Mg4IrAu2 in R-3m, rhombohedral; r2SCAN meta-GGA; mean atoms-in-molecules (AIM) basin volume for Mg 6.1 Å^3; mean atoms-in-molecules (AIM) basin volume for Ir 28.6 Å^3; mean atoms-in-molecules (AIM) basin volume for Au 37.2 Å^3